Compound  Symmetry  Case  lab value  Method  Remark  Work function [eV]
(0001) D019 Co3Pt surface  -  8.2 Å film  -  HSEsol  -  4.82
(100) tetragonal Sn4PSe3 surface  I4/mmm  14.5 Å film  -  LDA  -  4.57
(010) orthorhombic Rb2TiF5 surface  Immm  12.6 Å film  -  LDA  -  2.29
(0001) rhombohedral GaSb surface  R-3m  14.2 Å film  GaSb (cubic, F-43m): work function 4.76 eV (300 K)  HSE12s  -  5.03
ZnPS3  -  silver-for-zinc substitution in a sheet, 1 in 6  -  LDA  -  6.03
(11-20) hexagonal NbIrCo surface  P63/mmc  8.4 Å film  -  r2SCAN+rVV10  -  4.75
Pt3Cu2  P-3m1  (10-10) surface, 7.0 Å film  -  HSE  -  5.00
Ni3Al  Pmmn  (100) surface, 4.0 Å film  -  r2SCAN+rVV10  -  4.97
(010) orthorhombic Mg6Pd5Sn surface  Immm  10.0 Å film  -  r²SCAN  -  3.33
CrB-type VB  Cmcm  (100) surface, 9.0 Å film  -  r²SCAN  -  4.17
Ca2Ag  Pnma  (110) surface, 7.1 Å film  -  MVS  -  2.91
(10-11) rhombohedral W4Ni9 surface  R-3m  7.9 Å film  -  r2SCAN+rVV10  -  4.83
(110) tetragonal BaSr4Zn surface  P4/mmm  8.5 Å film  -  LDA  -  1.28
Ni3Sn4  R-3m  (10-11) surface, 10.5 Å film  -  GGA-PBEsol  -  4.43
(100) tetragonal Ag2Zn2Sn surface  P4/mbm  7.8 Å film  -  r²SCAN  -  4.30
TiAg  -  (101) surface slab, about 14 Å thick, with Cu for the outermost Ag  -  GGA-PBEsol  -  4.23
(010) orthorhombic ScTeSe surface  Cmcm  21.7 Å film  -  GGA-PBEsol  -  6.07
TaV5W6  -  (001) surface slab, about 13 Å thick ({110} on the underlying cubic axes), with Hf for the outermost V  -  r²SCAN  -  4.88
(11-20) hexagonal La2GaAl2Ge surface  P-6m2  4.3 Å film  -  GGA-PBEsol  -  3.64
(100) tetragonal Hf2IrCo2 surface  P4/mbm  9.9 Å film  -  r²SCAN  -  3.33
Y2IrSi  Amm2  (010) surface, 8.3 Å film  -  r²SCAN  -  3.51
(010) monoclinic AgSn2As3 surface  Cc  6.4 Å film  -  r²SCAN  doubtful  4.80
Zr2Pt2GaBi  I-42d  (110) surface, 6.7 Å film  -  HSE  doubtful  3.96
(101) tetragonal MoCo3Al2 surface  P4/mmm  10.5 Å film  -  v2-sregTM  -  4.18